Calculated properties

| formula | case | theory | remark | exit angle of the reflected Ar (from the normal) [degrees] | scattering angle of the reflected Ar (from its incident direction) [degrees] | exit angle of the HF ejected from the front (from the normal) [degrees] |
|---|---|---|---|---|---|---|
| initially bare monoclinic HfO2(-111), after adding 10.7 HF per nm² | one impact of a neutral 25 eV Ar atom, incident along the normal, aimed at a point 0.1 Å from the highest Hf atom, on a line that passes 1.08 Å from F 1.5 Å above the top and 1.79 Å from F 0.9 Å above the top, slab at 0 K | r²SCAN molecular dynamics | not checked against measurements; one trajectory, not a mean | 32 | 148 | 43 |